HCO adsorbed on Mo(321) precovered with 1.2 PhEt per nm², 1.67 nm² cell, PhEt: ethylbenzene by rev-vdW-DF2 => nearest-neighbour C_ads–Mo_surf distance 2.13 Å, nearest-neighbour O_ads–Mo_surf distance 2.08 Å, internal C-H bond length of the adsorbate 1.10 Å, internal C-O bond length of the adsorbate 1.44 Å